Ag2AlF5 in Immm, #71 was studied in r²SCAN, where its calculated band-gap energy equals 2.0 eV.
Rb-site Ba in Rb2MnBr4 in I4/mmm, #139 (sublattice concentration 1/8) was studied in vdW-DF-C09 (remark: doubtful), where its net spin magnetic moment per cell equals 0.034 Bohr magnetons and its largest on-site spin moment equals 4.219 Bohr magnetons.
Within GGA-PBEsol, Co-site Pt in PuCo2Si2 in Fmmm, #69 (sublattice concentration 1/12) is found to have a density of states within about 0.4 eV of the Fermi energy of 1.688 states/eV per atom, a net spin magnetic moment per cell of 0.000 Bohr magnetons and a largest on-site spin moment of 4.655 Bohr magnetons.
ordered In0.25Ga0.75Te0.75S0.25 in Cm, #8 was studied in r²SCAN+D3(BJ), where its cell volume per atom equals 29 Å3/atom.
Within r²SCAN, the (11-20) surface of V2Ru in P-3m1 (8.4 Å film) is found to have an avg. NN distance r_NN of 2.501 Å, a height difference between the highest and lowest nuclei in the film of 6.266 Å and a minimum distance between any two atoms of 2.461 Å.
The (110) surface of Hf2ZnIn in P4/mmm, #123 (film 4.3 angstroms in thickness) was studied in r²SCAN, where its avg. NN distance r_NN equals 2.812 Å, its height difference between the highest and lowest nuclei in the film equals 2.592 Å and its minimum distance between any two atoms equals 2.710 Å.
orthorhombic Cu2GeSe3 was studied in r²SCAN+SOC, where its density of states within about 0.4 eV of the Fermi energy equals 0.172 states/eV per atom.
A neutral native Ta interstitial in Hf3TaSe8 in P-3m1, #164 (36-atom supercell, elemental reference states) was studied in SOGGA11 (remark: doubtful: it includes the strain energy of another functional's geometry), where its E_form equals 0.2 eV.